First-principles data

Q: What does PBEsol give for tetragonal YSc2InN4 (#99)?
A: The volume is 12 Å³ per atom.

Task: estimate the PBEsol result for rhombohedral MgCdTe2 (#160).
Answer: energy of formation -0.6 eV per atom

Task: estimate the PBEsol result for Zn2GeHfO6 (R3) (+0.8% biaxial strain in the (0001) plane).
Answer: lattice constant a 5.215 Å, lattice constant c 13.69 Å, density 7.386 g/cm³, mean distance to the nearest neighbour 1.957 Å, shortest distance from Zn to its first shell of neighbours 2.004 Å and longest distance from Zn to its first shell of neighbours 2.248 Å

Task: estimate the MACE-MPA-0 (machine-learned potential) result for rhombohedral MgNiO2 (#166).
Answer: volume 10 Å³ per atom